DFT results

titanium vanadium carbide (TiV₂C) (space group Cmcm, No. 63) was studied in rMS-RPBEl, where its calculated electronic band gap equals 0.0 eV.

The (100) surface plane of BaAgSn intermetallic (space group P4/nmm, No. 129) (7.3-Å-thick slab) was studied in r2SCAN+SOC, where its workfunction equals 2.9 eV.

Within HSE03, the (101̄0) surface plane of FePt₅ intermetallic (space group P6̄2m, No. 189) (4.1-Å-thick slab) (remark: doubtful) is found to have a spin polarization near the Fermi level of -36.46 %.

Within MACE-MPA-0 (machine-learned potential), La2Co4SiGeN2 (space group Amm2) is found to have a formation energy of -0.7 eV atom⁻¹.